First-principles data

[transition-state theory on rev-vdW-DF2//r²SCAN+rVV10] α-quartz SiO2(10-10) with 7.6 vicinal silanols per nm², etch step (*O)3SiF + HF(g) + HF(g) → (*O)2SiF2 + *OH + HF(g) (HF breaking the Si-O back bond, with a second HF as the proton's relay), 1.31 nm² cell (remark: r2SCAN+rVV10 missed its lab check on barriers; a lower path may exist; the reference surface relaxed to a lower form): log10 of the rate constant of crossing the barrier in s⁻¹ (from the adsorbed state, 25 °C) = -22.6, log10 of the rate constant of crossing the barrier in s⁻¹ (from the adsorbed state, 250 °C) = -7.9, log10 of the rate constant of crossing the barrier in s⁻¹ (from the adsorbed state, 600 °C) = -0.1